Q: What does hybrid DFT (HSE06) give for Al on Si's site next to F on O's site in α-quartz SiO2 [P3221] (charge +1, spin 1/2, about C1 symmetry, nucleus: F with 1 Si at 1.68 Å and 1 Al at 1.81 Å, part of the defect, 2.77 Å from the atom with the most spin) (remark: HSE06, which gave the structure, may spread the hole too far; in a test radical the isotropic part was over 25% off the all-electron value)?
A: The ¹⁹F isotropic hyperfine interaction A_iso is -10.5 MHz and the axial component b of the fluorine-19 hyperfine interaction (A∥ = a_iso + 2b) is 1.32 MHz.